polar orthorhombic (Pca21) ZrO2 with Ca on 3.12% of the cation sites and compensating vacancies on 1.56% of the O sites ((111) film at -2% biaxial strain, one quasi-random Zr31CaO63 cell) was studied in r2SCAN+rVV10, where its calculated density equals 6.035 g/cm^3 and its effective polar optical phonon frequency equals 311 cm-1.
solid Ga2(C6H9F3NO)2(Me)4 (C6H9F3NO has SMILES CC(C)(C)N=C([O-])C(F)(F)F) (hypothetical P21/c molecular crystal with the packing of its Al counterpart, primitive cell with Z = 2, disorder represented by an ordered model) was studied in rev-vdW-DF2, where its crystal density equals 1.591 g/cm^3 and its length of the unique-axis lattice vector equals 15.190 Å.
Within r2SCAN+rVV10, wurtzite GaN alloyed with Lu at 8.33% of the cation sites ((0001)-oriented film at -3% biaxial strain, single Ga44Lu4N48 special quasirandom structure) is found to have a calculated density of 6.850 g/cm^3, an effective polar-mode frequency perpendicular to the c-axis of 580 cm-1 and an effective polar phonon frequency (∥ c) of 549 cm-1.
Within r2SCAN+rVV10, monoclinic (P21/c) Hf0.5Zr0.5O2 with La on 6.25% and Al on 6.25% of cation sites and compensating vacancies on 3.12% of O sites (fully relaxed, single Hf14Zr14La2Al2O62 SQS) is found to have a calculated density of 7.603 g/cm^3 and an effective polar optical phonon frequency of 318 cm-1.
Within r2SCAN+rVV10, monoclinic P21/c ZrO2 with 6.25% cation-site In doping and 1.56% of O sites vacant for charge compensation (+2% biaxial strain relative to the polar phase's (001) plane, lowest-energy orientation for this phase, one Zr30In2O63 SQS cell) is found to have a calculated density of 5.832 g/cm^3 and an effective polar optical phonon frequency of 346 cm-1.
Within PBEsol, randomly located molybdenum vacancy defects (V_Mo) in MoSi2 (I4/mmm) (3.2 defects per 100 lattice sites, i.e. 10% of the Mo sublattice) is found to have a theoretical density of 6.02 g/cm^3 and a ΔV/V0 vs. the defect-free crystal with equal site count (uncertainty ≥ 0.5 percentage points) of -0.9 %.
monoclinic P21/c HfO2 with 12.5% cation-site La doping and 3.12% of O sites vacant for charge compensation (0% biaxial strain relative to the polar phase's (001) plane, lowest-energy orientation for this phase, one Hf28La4O62 SQS cell) was studied in r2SCAN+rVV10, where its calculated density equals 9.591 g/cm^3 and its effective polar optical phonon frequency equals 322 cm-1.
wz-GaN:Mg,Si with 25% Mg and 25% Si as percentages of all cation sites (fully relaxed, single Ga24Mg12Si12N48 SQS) was studied in r2SCAN+rVV10, where its calculated density equals 4.677 g/cm^3, its effective polar-mode frequency perpendicular to the c-axis equals 570 cm-1 and its effective polar phonon frequency (∥ c) equals 552 cm-1.
Within r2SCAN+rVV10, P42/nmc tetragonal ZrO2, Be on 3.12% of cation sites, compensating O vacancies on 1.56% of O sites (-2% biaxial strain relative to the polar phase's (001) plane, lowest-energy orientation for this phase, one Zr31BeO63 SQS cell) is found to have a calculated density of 6.076 g/cm^3 and an effective polar optical phonon frequency of 239 cm-1.
Within rev-vdW-DF2, solid W(C8H10)(CO)3 (C8H10 has SMILES Cc1cccc(C)c1) (P21/m molecular solid, 2 f.u. in each primitive cell, hypothetical packing borrowed from the analogous chromium compound) is found to have a crystal density of 2.305 g/cm^3, a length of the unique-axis lattice vector of 12.840 Å and a lowest optic mode frequency at the Brillouin-zone centre of 24 cm-1.
Within r2SCAN+rVV10, monoclinic P21/c ZrO2 with 3.12% cation-site Sr doping and 1.56% of O sites vacant for charge compensation (+1% biaxial strain relative to the polar phase's (001) plane, lowest-energy orientation for this phase, one Zr31SrO63 SQS cell) is found to have a calculated density of 5.749 g/cm^3 and an effective polar optical phonon frequency of 333 cm-1.
Within r2SCAN+rVV10, wurtzite GaN alloyed with Y at 8.33% of the cation sites ((0001)-oriented film at +3% biaxial strain, single Ga44Y4N48 special quasirandom structure) is found to have a calculated density of 5.779 g/cm^3, an effective polar-mode frequency perpendicular to the c-axis of 491 cm-1 and an effective polar phonon frequency (∥ c) of 467 cm-1.
Within r2SCAN+rVV10, wz-AlN:Ga,Gd with 12.5% Ga and 12.5% Gd as percentages of all cation sites (fully relaxed, single Al36Ga6Gd6N48 SQS) is found to have a calculated density of 4.580 g/cm^3, an effective polar-mode frequency perpendicular to the c-axis of 593 cm-1 and an effective polar phonon frequency (∥ c) of 537 cm-1.
wurtzite-type AlN containing 4.17 at.% substitutional arsenic on an anion basis (relaxed lattice, Al48N46As2 simulation cell) was studied in r2SCAN+rVV10, where its calculated density equals 3.367 g/cm^3, its effective polar-mode frequency perpendicular to the c-axis equals 656 cm-1 and its effective polar phonon frequency (∥ c) equals 592 cm-1.
Within r2SCAN+rVV10, wurtzite GaN with Ca on 4.17% of the cation sites and Hf on 4.17% of the cation sites (stress-free, one quasi-random Ga44Ca2Hf2N48 cell) is found to have a calculated density of 6.192 g/cm^3, an effective polar-mode frequency perpendicular to the c-axis of 543 cm-1 and an effective polar phonon frequency (∥ c) of 509 cm-1.
Within r2SCAN+rVV10, monoclinic (P21/c) HfO2 with Be on 6.25% of the cation sites and compensating vacancies on 3.12% of the O sites (stress-free, one quasi-random Hf30Be2O62 cell) is found to have a calculated density of 9.641 g/cm^3 and an effective polar optical phonon frequency of 356 cm-1.
borophosphosilicate glass with three B and two P to 14 Si was studied in r2SCAN+rVV10 (remark: the glass is a bond-switching model), where its ρm equals 2.26 g/cm^3.
solid Ti(C4H9Se)2(C5H5)2 (C4H9Se has SMILES CC(C)(C)[Se-]) (ordered representation of a disordered molecular crystal, in space group C2/c, primitive cell containing 2 formula units) was studied in rev-vdW-DF2, where its crystal density equals 1.622 g/cm^3, its length of the unique-axis lattice vector equals 9.329 Å and its lowest optic mode frequency at the Brillouin-zone centre equals 4 cm-1.
HfO2 (polar orthorhombic, No. 29) doped with La and Mo on 6.25% and 3.12% of the cation sites respectively (fully relaxed, single Hf29La2MoO64 SQS) was studied in r2SCAN+rVV10, where its calculated density equals 10.074 g/cm^3 and its effective polar optical phonon frequency equals 289 cm-1.
Randomly placed Ni vacancies in Ni2Si (Pnma) (3.1 per 100 lattice sites, or 5% of the Ni sites) was studied in PBEsol, where its theoretical density equals 7.40 g/cm^3 and its ΔV/V0 vs. the defect-free crystal with equal site count (uncertainty ≥ 0.5 percentage points) equals -1.0 %.
Within r2SCAN+rVV10, monoclinic P21/c Hf0.5Zr0.5O2 with 6.25% cation-site Ca doping and 3.12% of O sites vacant for charge compensation (0% biaxial strain relative to the polar phase's (111) plane, lowest-energy orientation for this phase, one Hf15Zr15Ca2O62 SQS cell) (remark: the monoclinic phase is strongly distorted) is found to have a calculated density of 7.499 g/cm^3 and an effective polar optical phonon frequency of 291 cm-1.
wurtzite ZnO alloyed with Be at 25% of the cation sites (fully relaxed, single Zn36Be12O48 SQS) was studied in r2SCAN+rVV10, where its calculated density equals 5.436 g/cm^3, its effective polar-mode frequency perpendicular to the c-axis equals 456 cm-1 and its effective polar phonon frequency (∥ c) equals 421 cm-1.
Silicon atoms randomly occupying tungsten lattice sites in W5Si3 (I4/mcm) (6.2 defects per 100 lattice sites, i.e. 10% of the W sublattice) was studied in PBEsol, where its theoretical density equals 13.6 g/cm^3 and its ΔV/V0 vs. the defect-free crystal with equal site count (uncertainty ≥ 0.5 percentage points) equals 0.1 %.
Within rev-vdW-DF2, solid Hf(C8H14NO2)2(OiPr)2 (C8H14NO2 has SMILES CCN(CC)C(=O)C=C(C)[O-]) (P21/c molecular solid, 4 f.u. in each primitive cell, hypothetical packing borrowed from the analogous zirconium compound) is found to have a crystal density of 1.566 g/cm^3 and a length of the unique-axis lattice vector of 15.764 Å.
Within r2SCAN+rVV10, wurtzite AlN ((0001) film at 0% biaxial strain) is found to have a calculated density of 3.282 g/cm^3, an effective polar-mode frequency perpendicular to the c-axis of 680 cm-1 and an effective polar phonon frequency (∥ c) of 624 cm-1.
wurtzite ZnO alloyed with Be at 8.33% of the cation sites (fully relaxed, single Zn44Be4O48 SQS) was studied in r2SCAN+rVV10, where its calculated density equals 5.683 g/cm^3, its effective polar-mode frequency perpendicular to the c-axis equals 422 cm-1 and its effective polar phonon frequency (∥ c) equals 401 cm-1.
Chlorine atoms randomly occupying nitrogen lattice sites in ZrN (Fm-3m) (2.9 defects per 100 lattice sites, i.e. 6% of the N sublattice) was studied in PBEsol, where its theoretical density equals 7.29 g/cm^3 and its ΔV/V0 vs. the defect-free crystal with equal site count (uncertainty ≥ 0.5 percentage points) equals 2.7 %.
monoclinic HfO2 (P21/c) alloyed with Ce at 6.25% of the metal sites (-1% biaxial strain relative to the polar phase's (111) plane, lowest-energy orientation for this phase, one Hf30Ce2O64 SQS cell) was studied in r2SCAN+rVV10 (remark: the monoclinic phase is strongly distorted), where its calculated density equals 9.892 g/cm^3 and its effective polar optical phonon frequency equals 268 cm-1.
Within r2SCAN+rVV10, wurtzite GaN alloyed with Gd at 8.33% of the cation sites ((0001)-oriented film at +1% biaxial strain, single Ga44Gd4N48 special quasirandom structure) is found to have a calculated density of 6.305 g/cm^3, an effective polar-mode frequency perpendicular to the c-axis of 519 cm-1 and an effective polar phonon frequency (∥ c) of 484 cm-1.
Within PBEsol, randomly placed interstitial O atoms in Ir (Fm-3m) (12.0 per 100 lattice sites) is found to have a theoretical density of 21.0 g/cm^3 and a ΔV/V0 vs. the defect-free crystal with equal site count (uncertainty ≥ 0.5 percentage points) of 9.1 %.
Within PBEsol, randomly located nickel vacancy defects (V_Ni) in NiSi2 (Fm-3m) (5.8 defects per 100 lattice sites, i.e. 17% of the Ni sublattice) is found to have a theoretical density of 4.56 g/cm^3 and a ΔV/V0 vs. the defect-free crystal with equal site count (uncertainty ≥ 0.5 percentage points) of -2.8 %.
P42/nmc tetragonal HfO2, Ca on 6.25% of cation sites, compensating O vacancies on 3.12% of O sites (-2% biaxial strain relative to the polar phase's (001) plane, lowest-energy orientation for this phase, one Hf30Ca2O62 SQS cell) was studied in r2SCAN+rVV10 (remark: the tetragonal cell is distorted, and is tetragonal only on average), where its calculated density equals 10.257 g/cm^3 and its effective polar optical phonon frequency equals 287 cm-1.